Computed values

With HSE06 ΔSCF on r2SCAN geometries, we obtain for the Cl-C pair (Cl_O–C_Al) in sapphire (Al2O3) (charge 0, atom: Cl with 1 C at 2.01 Å and 3 Al at 2.18 to 2.37 Å, part of the defect) (remark: such values missed their lab check, which had only other elements) a core-level Cl 2p binding-energy shift (relative to Cl on O's site at charge +1) of -0.97 eV.